Q: What does r2SCAN meta-GGA give for tetragonal LaLu<sub>2</sub>In<sub>3</sub> in P4/mmm, no. 123?
A: The volume is 26.7 Å³/atom.